ZrSSe [P63mc] by PBE+D3(BJ) (remark: doubtful) => length of lattice vector c 12.19 Å